DFT results

Ta (Im-3m), randomly placed Rh atoms on Ta sites, 3.0 per 100 lattice sites
functional: GGA-PBEsol
d_min(Rh–Rh): 2.93 angstrom
minimum interatomic distance r_min for Rh-Ta pairs: 2.73 angstrom
d_min(Ta–Ta): 2.78 angstrom